Calculated properties

crystal; space group; theory; formation energy from the elements [eV atom⁻¹]
orthorhombic MoFe2B4; Immm, no. 71; DFT-PBEsol; -0.46